Computed values

## Ge vacancy defect near the (001) Ge/Al2O3 interface, 0.6 Å into the Ge from interface 1, the upper (001) face of Ge against Al2O3, at a site bonded to 2 Ge + 2 O, Fermi level at the VBM of Ge, against Ge
HISS results
remark: one site in one model; includes a wider rearrangement of the stack; not converged with the cell's size; not checked against measurements
formation energy, charge state -2: 3.12 eV

## O vacancy holding one H in amorphous In-Y oxide (In:Y = 5:1), averaged over sites, Fermi level at E_C, chemical potentials from ½O2 and ½H2
DD-PBE0 results
remark: a learned potential made the glass; not checked against measurements; some of its traps are shallow in r2SCAN, and may ionise in a larger cell
formation energy of the defect in the -1 charge state: 4.40 eV

## Al(CH3CH(CH2)CH3) adsorbed on Al-terminated D023-ZrAl3(110)
r²SCAN+rVV10//rev-vdW-DF2 results
remark: the same calculation in rev-vdW-DF2 missed its lab check
energy of formation from Al(s), CH4(g) and H2(g): 2.31 eV

## interstitial H near the interface of SiO2 on relaxed Si0.25Ge0.75(001), 1.2 Å into the amorphous SiO2 from interface 2, bonded to 1 Ge at charge +1, bonded to 1 Si at charge -1, Fermi level at the VBM of Si0.25Ge0.75, against H2 molecules
r2SCAN results
remark: one site in one model; its rebonding leaves an atom further out short of a bond; its depth differs with its charge; not checked against measurements
formation energy, charge state -1: 1.16 eV